Computed values

We ran PBEsol on TiTaWCo (space group F-43m, No. 216) and found that its average DOS within approximately ±0.4 eV of the Fermi level is 0.655 states/eV per atom.
We ran r2SCAN on Al6BiSbTe4 (space group P4/nmm, No. 129) (superlattice, 2/2 stacking) and found that its calculated band gap Eg is 0.00 eV.
We ran HSE12 on CaLaTeSe (space group P4/mmm, No. 123) (superlattice, 3/3 stacking) and found that its calculated band gap Eg is 0.00 eV.
When CaYSeS (space group P4/mmm, No. 123) (superlattice, 1/1 stacking) is calculated with AM05+SOC, the calculated band gap Eg is 0.00 eV.
We ran PBEsol on Y4PdAuPb2 (space group Pm, No. 6) (superlattice, 1/1 stacking) and found that its ΔHf is -0.73 eV/atom.
We ran PET-OMat-S (machine-learned potential) on MnFeCo (space group Cmmm) (1 + 1 superlattice) and found that its mean atomic volume is 11.4 A^3/atom.
We ran r2SCAN on Y2Si3Ge3 (space group C2/m, No. 12) (superlattice, 2/2 stacking) and found that its mean atomic volume is 19.8 A^3/atom.
When L12 TaRh3 is calculated with PBEsol, the calculated band gap Eg is 0.00 eV.
When VPdPt (space group Pmmn, No. 59) (superlattice, 2/2 stacking) is calculated with LDA, the mean atomic volume is 13.7 A^3/atom.
We ran HSE06 on Cu2Ni2InSb (space group Imm2, No. 44) (superlattice, 1/1 stacking) and found that its calculated band gap Eg is 0.00 eV.
When CsRbHfF4Br2 (space group P2/m, No. 10) (superlattice, 2/2 stacking) is calculated with M06-SX (remark: doubtful: differences from other cells or methods may come from unequal k-meshes, smearings or other settings), the calculated band gap Eg is 6.40 eV.
We ran r2SCAN on YSn (space group Cmcm) and found that its calculated band gap Eg is 0.00 eV.